DFT results

formula	space group	case	method	result
HgBrI	Cmc21, orthorhombic	at 1 GPa	rev-vdW-DF2	V/N 33 Å3/atom
Cs2AgAuTe2	P-6m2, hexagonal	-	LDA+SOC	enthalpy of formation -0.6 eV atom⁻¹
Cr4Co2CAs	P-3m1, trigonal	on the lattice of Cr4Zn2CAs	DFT (r2SCAN)	net magnetization 1.6 Bohr magnetons per atom
Rh4Cu2In2BC	I4/mmm, tetragonal	-	DFT (r2SCAN)	density of electronic states g(E) within roughly 0.2 eV on either side of the Fermi level 0.314 states/eV per atom